DFT results

amorphous Se$_{0.6}$Te$_{0.3}$P$_{0.1}$; r2SCAN+rVV10 (remark: a learned potential made the glass; this method failed its lab check; its conductivities tend to be low); Allen-Feldman thermal conductivity (100 K): 0.124 W/(m K); Allen-Feldman thermal conductivity (150 K): 0.129 W/(m K); Allen-Feldman thermal conductivity (200 K): 0.131 W/(m K); Allen-Feldman thermal conductivity (250 K): 0.132 W/(m K); Allen-Feldman thermal conductivity (400 K): 0.133 W/(m K); Allen-Feldman thermal conductivity (500 K): 0.133 W/(m K)